Calculated properties

Formula, Space group, Case, Method, Remark, Result
monoclinic indium tantalate, -, indium interstitial (In_i), r²SCAN with HSE06 band edges, further charges may be stable, emission FWHM at 300 K for hole capture in charge state +1 0.67 eV
B2S6Sr3, No. 15, "strontium-site manganese (MnSr), site 8f at 0.16 0.49 0.59", r²SCAN with HSE06 band edges, -, emission FWHM at 300 K for hole capture in charge state -1 0.63 eV
AlAs3In2, No. 119, indium vacancy (VIn), r²SCAN+rVV10 with HSE06 band edges, further charges may be stable, emission FWHM at 300 K for hole capture in charge state -1 0.27 eV
O16Sr2Zr7, No. 148, strontium vacancy (VSr), r²SCAN with HSE06 band edges, further charges may be stable, emission linewidth at 300 K for electron capture by the +1 charge state 0.83 eV
DyBi2O4I, P4/mmm, Bi vacancy, r²SCAN with HSE06 band edges, further charges may be stable, emission linewidth at 300 K for electron capture by the -2 charge state 0.57 eV
BO2SeY, No. 36, boron vacancy (VB), r²SCAN with HSE06 band edges, further charges may be stable, emission FWHM at 300 K for hole capture in charge state -3 0.52 eV
tetragonal lanthanum oxyfluoride, No. 129, lanthanum-site magnesium (MgLa), r²SCAN with HSE06 band edges, further charges may be stable, emission linewidth at 300 K for electron capture by the 0 charge state 0.76 eV
Ba2InO3F, P4/nmm, Sm on In's site, r²SCAN with HSE06 band edges, -, emission linewidth at 300 K for electron capture by the +1 charge state 0.58 eV
AgCd2GaS4, No. 31, gallium-site manganese (MnGa), r²SCAN with HSE06 band edges, -, emission linewidth at 300 K for electron capture by the 0 charge state 0.30 eV
Ca4Nb2O9, No. 14, "niobium-site titanium (TiNb), site 4e at 0.33 0.51 0.16", r²SCAN with HSE06 band edges, -, emission linewidth at 300 K for electron capture by the 0 charge state 0.78 eV
3C-silicon carbide, No. 216, silicon-site nickel (NiSi), r²SCAN with HSE06 band edges, -, emission linewidth at 300 K for electron capture by the +1 charge state 0.36 eV
MgZn3Se4, P-43m, Cr on Mg's site, HSE, -, emission linewidth at 300 K for electron capture by the +1 charge state 0.34 eV
ceria (CeO2), No. 225, aluminum interstitial (Al_i), r²SCAN with HSE06 band edges, further charges may be stable, emission FWHM at 300 K for hole capture in charge state +2 0.51 eV
In2Mg2Se5, No. 164, magnesium-site vanadium, r²SCAN+rVV10 with HSE06 band edges, -, emission FWHM at 300 K for hole capture in charge state 0 0.31 eV
F7K3Zn2, No. 139, "potassium vacancy (VK), site 4e at 0 0 0.18", r²SCAN with HSE06 band edges, further charges may be stable, emission linewidth at 300 K for electron capture by the 0 charge state 0.78 eV
Li4O5W, No. 2, "oxygen-site fluorine (FO), site 2i at 0.28 0.01 0.25", r²SCAN with HSE06 band edges, further charges may be stable, emission FWHM at 300 K for hole capture in charge state 0 0.75 eV